First-principles data

transition-state theory on ωB97M-V//r2SCAN+rVV10 run on a-SiO₂ (4.1 OH/nm²), reaction O-H* + Hf(NMe2)4 → O-Hf(NMe2)3* + HNMe2 (Hf(NMe2)4 = tetrakis(dimethylamido)hafnium) at a full inhibitor layer of butyl(dimethylamino)dimethylsilane (bound by SiMe2(nBu)(NMe2) + H* → SiC6H15* + C2H7N; 2.1 per nm²), less one molecule per cell,, in-plane cell area 1.45 nm², pressure of the gas 10 Pa (remark: not checked against measurements; one patch of a glass that a learned potential made; the slab has a lower form; with estimated vibrations) finished: Arrhenius activation energy of desorption of the gaseous product (250 °C) = 0.46 eV, log10 of the rate constant of desorption of the gaseous product in s⁻¹ (250 °C) = 12.4